formula; space group; method; remark; magnetic moment per atom [μ_B/atom]
Cs₃TeI; Pnma; DFT (PBE); -; 0.00
DyRhSi; Pnma; DFT (PBE); 4f moments left out; 0.00
HSI; P2₁; r2SCAN+D4; -; 0.00
TiSnSe3; Pnma; r2SCAN+rVV10; -; 0.00